Crystal, Method, Remark, Reaction energy ΔE for host + Ge(s) → Ge-substituted host + Rh(s) [eV]
substitutional Ge impurity at a lattice site 5.2 Å beneath the (110) surface of Rh, BEEF-vdW on rescaled rev-vdW-DF2 geometries, the same calculation in rev-vdW-DF2 missed its lab check on pure metals, -0.81